initially bare amorphous HfO2, then with 0.8 HCl per nm² added, recoil ejection of HfCl from the surface, simulated at 0 K in a 1.19 nm² cell, one trajectory: HfCl (5 Hf-O bonds to the surface, Hf 2.21 Å below the highest atom) kicked as a whole along the outward normal with 25.37 eV, the departing fragment being the kicked atoms plus any ligands held on them, less any that have broken away by r²SCAN molecular dynamics (remark: may be off, as the trajectory didn't conserve energy well; a learned potential made the glass) → normal-component kinetic energy of the leaving fragment at 98.8 fs 7.64 eV, normal-component kinetic energy of the leaving fragment at 118.3 fs 6.87 eV, normal-component kinetic energy of the leaving fragment at 140.8 fs 5.24 eV, normal-component kinetic energy of the leaving fragment at 163.3 fs 4.80 eV, normal-component kinetic energy of the leaving fragment at 188.8 fs 4.24 eV, normal-component kinetic energy of the leaving fragment at 214.3 fs 3.94 eV
Ga vacancy point defect near the junction of GaN(0001) and Al0.25Ga0.75N lattice-coherent with it in the plane, GaN side of interface 1, the Ga-face (0001) of GaN facing Al0.25Ga0.75N, 1.0 Å in, 4 N neighbours by r2SCAN (remark: one site in one model; the same calculation in HSE06 missed its lab check) → effective correlation energy U_eff at charge state -1 0.39 eV, effective correlation energy U_eff at charge state -2 0.41 eV
Q³ α-cristobalite SiO2(101) surface (4.9 SiOH nm⁻²), band of the symmetric C-H stretch of CH3 bonded to Si (3 modes per cell) at the reacting site before the step O-SiMe3* + MoO2Cl2 → O-MoO2Cl* + SiMe3Cl (earlier: SiMe3(NMe2) binds at O-H and loses NMe2 as HNMe2), in-plane cell area of 1.6 nm² by rev-vdW-DF2 (remark: such values missed their lab check in r2SCAN+rVV10) → harmonic freq. (intensity-weighted avg.) 2931 cm^-1
bare Mo(110), band of the C-C stretch of CH bonded to two C, Mo and Pt (mixed with the bend of CH bonded to two C and three Mo; the higher in wavenumber of 2 such; one mode per cell) at the reacting site after the step Pt(MeCp)Me3 → Pt(MeCp)Me2* + Me*, 1.1 nm² cell by rev-vdW-DF2 (remark: other bonds also changed, which the equation doesn't show; the product may have lower forms) → avg. bond length (stretching bonds) 1.538 Å
a-InGaZnO (In:Ga:Zn = 2:1:1), In atom (bonded to 5 O; 3.90 Å from the defect) at an O vacancy with one H 2.3 Å away (charge -1; as H on metal; the missing O was bonded to 1 In, 1 Ga and 1 Zn; the metals nearest to the vacant site are Ga at 1.6 Å, In at 1.8 Å, Zn at 2.6 Å, Zn at 2.9 Å and Ga at 3.4 Å) by LAK on r²SCAN geometries (remark: such values missed their lab check, which had only other elements; a learned potential made the glass; metals trap two of the electrons, and in HSE06 such forms are almost never as stable as charge +1) → ¹¹⁵In C_Q -312 MHz
nickel monoaluminide [No. 221], La dissolved, rich limits from the elemental reference phases or the onset of spontaneous vacancy formation, neglecting secondary compound phases by RPBE on r²SCAN geometries (remark: the same calculation in r2SCAN missed its lab check; this route is in doubt) → equilibrium activation energy for diffusion by the Al vacancy mechanism, relative to its most stable site (Ni-rich limit) 1.82 eV, equilibrium Ea for Al-vacancy-assisted diffusion from the ground-state site, Al-rich 2.87 eV
hafnium silicate [No. 141], nitrogen-on-oxygen substitution, overall spin moment 1 μB when the defect charge is +4, 2 μB when it is +3 by DD-r²SCAN (remark: it has rearranged away from the named sites; the same atoms are lower as another defect; one charge is never the lowest (negative U); the spin is unsure; one vibration describes it poorly; such values missed their lab check) → accepting-mode phonon energy ħΩ for charge state +4, along the +4/+3 configuration coordinate 63 meV, Huang–Rhys S of the final charge state +3 after a vertical transition at the geometry of charge state +4 7.9, accepting-mode phonon energy ħΩ for charge state +3, along the +4/+3 configuration coordinate 55 meV, luminescence band width at 0 K for capture of an electron by the defect with charge +4 0.42 eV
short-circuited VN(111)/Ga0.67Sc0.33N(0001)/VN(111) capacitor with a wurtzite film and V-terminated electrodes, film thickness 8 cation layers, ordered zigzag chains of the minor cation, B1-VN constrained to the film's in-plane lattice, one domain by RPBE on r²SCAN+rVV10 geometries (remark: the same calculation in HSE06 missed its lab check; an interface reacted; rough, as the potential in the film isn't linear) → n-type Schottky barrier with polarisation pointing away from the interface 1.04 eV, electron SBH at the interface on the head side of the polarization vector 1.06 eV, Φp (P pointing away from the interface) 2.09 eV, EF − EV at the interface that the polarisation points towards 2.07 eV
cubic Y2O3 [Ia-3], Hf on Y's site, on the Y site with 6 O neighbours at a mean 2.28 Å, net spin 1 μB at charge 0 and 0 μB at charge -1, in a metastable form at charge -1 by r2SCAN (remark: a lower electronic state was found; one charge would lose its carrier to a band; such barriers missed their lab check, and real ones can be far lower) → classical electron-capture energy barrier from the crossing of the configuration-coordinate curves, initial charge 0 0.26 eV, Marcus activation energy for electron capture by the defect in charge state 0 0.26 eV
free-standing Hf0.5Zr0.5O2 slab (parent phase: tetragonal P42/nmc, orientation: (110), cation layers: 6), 3.6 × 3.6 × 5.2 Å cell setting, Hf/Zr ordered in alternate layers, 1 O removed per 26 Å² of each surface and 2 Cl added per atom removed by r²SCAN on r²SCAN+rVV10 geometries (remark: not checked against measurements; the film left that phase as it relaxed, and what it became depends on the search) → surface excess energy per unit area, averaged over the top and bottom surfaces and referenced to the crystal and free HCl and H2O at 0 K 0.762 J/m², E − E_ref (ref.: bulk monoclinic P21/c with isolated HCl and H2O at 0 K) 321.9 meV per cation, unsigned vacuum potential jump ΔV_vac between opposite faces 0.11 eV
reaction Ru(C6H6)(chd)* → Ru(chd)* + C6H6* on Al-terminated RuAl(100) precovered with 16.1 H per nm², 1.61 nm² cell, chd: 1,3-cyclohexadiene by r²SCAN+rVV10//rev-vdW-DF2 (remark: the same calculation in rev-vdW-DF2 missed its lab check on clean surfaces' barriers; DFT didn't follow the whole path; it binds differently on the clean surface; the clean surface's value is doubtful) → ΔETS relative to the clean surface (gas-phase reference for both) -1.81 eV
α-aluminum oxide [No. 167], pair made of an oxygen vacancy and a germanium-on-aluminum substitution, overall spin moment 0 μB when the defect charge is +1, 1 μB when it is 0 by HISS (remark: such barriers missed their lab check, and real ones can be far lower) → classical electron-capture energy barrier from the crossing of the configuration-coordinate curves, initial charge +1 0.40 eV, Marcus activation energy for electron capture by the defect in charge state +1 0.41 eV
bilayer of GaSe-type Ga2SSe (S-Ga-Ga-Se from the bottom) on GaS in AbbA CaaC stacking, stacking notation starts at the bottom, capitals mark anions, common in-plane lattice imposed on the layers by LDA (remark: not checked against measurements) → E − E(AbbA BccB) 0.34 meV per unit cell, interlayer separation measured between the facing planes of atoms 2.996 Å, ΔV (top vacuum − bottom vacuum) 231.2 mV, ω_shear (rigid layers) 16.6 cm^-1, wavenumber of the rigid-layer breathing mode 28.5 cm^-1
Si30B8O72 glass (a borosilicate with cation ratio B:Si = 4:15), one N2 molecule, energetically preferred site in one glass model, centered 3.22 Å from the nearest atom of the unperturbed network, closest approach N–O at 3.06 Å by PBE0-D3(BJ) on r²SCAN+rVV10 geometries (remark: not checked against measurements; the glass is a bond-switching model) → insertion energy (from the gas phase, negative when bound) -0.30 eV
Si0.5Ge0.5(100)(2×1) surface with one chlorine atom bonded to each end of every dimer, surface Si atom (bonded to Cl, Si and Ge, and to 2 O of the adsorbate; 1.3 Å below the adsorbate-free surface's top heavy atom) beside reacted H2O2 (split into 2 × OH (on Si)), adsorbate coverage of 0.82 per nm² by r²SCAN ΔSCF on r²SCAN+rVV10 geometries (remark: one random arrangement of the alloy; other products may be lower) → Si 2p3/2 binding energy (referenced to the vacuum level of the adsorbate-free surface, calibrated to one measured line) 107.03 eV, ΔEB(Si 2p3/2) relative to the substrate line 1.72 eV, ΔBE_initial(Si 2p3/2) vs. substrate peak 1.15 eV, Si 2p3/2 XPS shift due to final-state effects, measured from the substrate's own peak 0.57 eV
a single Pt adatom on bare wurtzite ZnO(10-10) by r²SCAN+rVV10 (remark: this method missed its lab check on metal adatoms; the adatom is metastable, as it's lower once it enters or rearranges the surface) → adsorption energy referenced to the isolated gas-phase atom (negative if bound) -3.090 eV